crystal, system, theory, remark, result
amorphous SiO2 with 4.1 OH/nm², "reaction O-[C3H9Si]* + Hf(NEtMe)4 → O-Hf(NEtMe)3* + [C3H9Si]NEtMe (Hf(NEtMe)4 = tetrakis(ethylmethylamido)hafnium) at a full inhibitor layer of (dimethylamino)trimethylsilane (bound by SiMe3(NMe2) + H* → SiC3H9* + C2H7N; 2.8 per nm²), 1.45 nm² cell, gas at 10 Pa", transition-state theory on HSE06-D3(BJ)//r²SCAN+rVV10, "not checked against measurements; a higher saddle may lie on the way; from a constrained structure, not a true saddle; one patch of a glass that a learned potential made; the slab has a lower form; with estimated vibrations", "log10(r_net / s⁻¹) per site at 150 °C, competing reactions neglected -33.7; log10(r_net / s⁻¹) per site at 250 °C, competing reactions neglected -28.8; log10(r_net / s⁻¹) per site at 350 °C, competing reactions neglected -25.4"
amorphous HfO2 with 6.7 OH per nm², "reaction Hf(NMe2)4 → HfC8H24N4(H)* (in which the surface's O-H bond parts, with what it took from the surface in brackets; Hf(NMe2)4 = tetrakis(dimethylamido)hafnium) at a full inhibitor layer of methanethiol (bound by MeSH + OH* → CH3S* + H2O; 3.3 per nm²), 1.19 nm² cell, gas at 10 Pa", transition-state theory on optB88-vdW//r²SCAN+rVV10, "not checked against measurements; from a constrained structure, not a true saddle; one patch of a glass that a learned potential made; the product can fall back, so it assumes a further step that takes 1 s; with estimated vibrations", "log10(r_net / s⁻¹) per site at 150 °C, competing reactions neglected -0.7; log10(r_net / s⁻¹) per site at 250 °C, competing reactions neglected -4.6; log10(r_net / s⁻¹) per site at 350 °C, competing reactions neglected -7.2"
bare Cu(111) surface, "reaction RuO4 → RuO3* + O* at a full inhibitor layer of pyrrole (bound by pyrrole → C4H4N* + ½ H2; 4.0 per nm²), 1.48 nm² cell, gas at 10 Pa", transition-state theory on optB88-vdW//r²SCAN+rVV10, "not checked against measurements; its electronic state is in doubt; the inhibitors move aside, over an unknown barrier; the product can fall back, so it assumes a further step that takes 1 s; with estimated vibrations", "log10(r_net / s⁻¹) per site at 150 °C, competing reactions neglected -7.7; log10(r_net / s⁻¹) per site at 250 °C, competing reactions neglected -6.1; log10(r_net / s⁻¹) per site at 350 °C, competing reactions neglected -5.0"
"NH2/NH-terminated amorphous Si3N4 (4.3 NH2/nm², 4.3 NH/nm²)", "reaction [C2F3O2]* + MoO2Cl2 → Cl* + [C2F3O2]MoO2Cl at a full inhibitor layer of CF3COOH (bound by CF3COOH + NH2* → C2O2F3* + NH3; 3.4 per nm²), less one molecule per cell,, 1.16 nm² cell, gas at 10 Pa", transition-state theory on rev-vdW-DF2//r²SCAN+rVV10, not checked against measurements; its edge-sharing tetrahedra may be unusually reactive; one patch of a glass that a learned potential made; the slab has a lower form; with estimated vibrations, "log10(r_net / s⁻¹) per site at 250 °C, competing reactions neglected -12.1; log10(r_net / s⁻¹) per site at 400 °C, competing reactions neglected -9.6; log10(r_net / s⁻¹) per site at 550 °C, competing reactions neglected -8.0"
bare W(110) surface, "reaction [C3H8N]* + HfCl4 → Cl* + [C3H8N]HfCl3* at a full inhibitor layer of trimethylamine (bound by NMe3 → C3H8N* + ½ H2; 3.4 per nm²), 1.48 nm² cell, gas at 10 Pa", transition-state theory on optB88-vdW//r²SCAN+rVV10, "not checked against measurements; a product has no bond to the surface, and might desorb; includes a rearrangement of the surface; the product can fall back, so it assumes a further step that takes 1 s; the top may be a constrained point on the way into the layer; with estimated vibrations", "log10(r_net / s⁻¹) per site at 150 °C, competing reactions neglected -4.9; log10(r_net / s⁻¹) per site at 250 °C, competing reactions neglected -6.7; log10(r_net / s⁻¹) per site at 350 °C, competing reactions neglected -7.8"
bare Mo(110), "reaction HfCp(NMe2)3 → C11H22HfN3* + H* (by C-H scission; HfCp(NMe2)3 = (cyclopentadienyl)tris(dimethylamido)hafnium), 1.12 nm² cell, gas at 10 Pa", transition-state theory on optB88-vdW//r²SCAN+rVV10, r2SCAN+rVV10 missed its lab check on sticking probabilities; crowded by its periodic images, "log10(r_net / s⁻¹) per site at 150 °C, competing reactions neglected 4.1; log10(r_net / s⁻¹) per site at 250 °C, competing reactions neglected 4.1; log10(r_net / s⁻¹) per site at 350 °C, competing reactions neglected 4.0; log10(r_net / s⁻¹) per site at 450 °C, competing reactions neglected 4.0"
clean TiN (100) facet, "reaction Mo(C6H6)2 → C12H11Mo* + H* (by C-H scission, on the surface's metal atoms), 1.16 nm² cell, gas at 10 Pa", transition-state theory on optB88-vdW//r²SCAN+rVV10, r2SCAN+rVV10 missed its lab check on sticking probabilities; a structure isn't fully relaxed, "log10(r_net / s⁻¹) per site at 150 °C, competing reactions neglected -2.8; log10(r_net / s⁻¹) per site at 250 °C, competing reactions neglected -2.3; log10(r_net / s⁻¹) per site at 350 °C, competing reactions neglected -1.8; log10(r_net / s⁻¹) per site at 450 °C, competing reactions neglected -1.5"
bare Ru(0001) surface, "reaction Hf(NMe2)4 → Hf(NMe2)3* + NMe2* (Hf(NMe2)4 = tetrakis(dimethylamido)hafnium) at a full inhibitor layer of 1,3-dimethylimidazol-2-ylidene (bound by IMe → C5H7N2* + ½ H2; 3.8 per nm²), less one molecule per cell,, 1.57 nm² cell, gas at 10 Pa", transition-state theory on optB88-vdW//r²SCAN+rVV10, "not checked against measurements; from a constrained structure, not a true saddle; the final products' energy is unknown; with estimated vibrations", "log10(r_net / s⁻¹) per site at 150 °C, competing reactions neglected -55.6; log10(r_net / s⁻¹) per site at 250 °C, competing reactions neglected -46.3; log10(r_net / s⁻¹) per site at 350 °C, competing reactions neglected -39.9"
amorphous Al2O3 with 7.2 OH per nm², "reaction Mo(CO)6 → Mo(CO)5* + CO at a full inhibitor layer of 1,2,4-triazole (bound by triazole + OH* → C2H2N3* + H2O; 2.7 per nm²), 1.11 nm² cell, gas at 10 Pa", transition-state theory on ωB97M-V//r²SCAN+rVV10, not checked against measurements; one patch of a glass that a learned potential made; the slab has a lower form; with estimated vibrations, "log10(r_net / s⁻¹) per site at 150 °C, competing reactions neglected -10.0; log10(r_net / s⁻¹) per site at 250 °C, competing reactions neglected -8.2; log10(r_net / s⁻¹) per site at 350 °C, competing reactions neglected -7.0"